Computed values

## tetragonal MgZr$_2$Pt in P4mm, (110)-oriented surface, 7.0 Å thin film
r²SCAN+SOC results
density of states within about 0.2 eV of the Fermi level: 0.871 states/eV per atom

## TaV4Mo5 in P4/mmm
PBEsol results
density of states within about 0.2 eV of the Fermi level: 0.756 states/eV per atom
shear modulus (Hill average): 73.55 GPa
Young's modulus (Hill average): 200.4 GPa
elastic constant C11: 400.9 GPa
elastic constant C12: 165.4 GPa
elastic constant C13: 160.2 GPa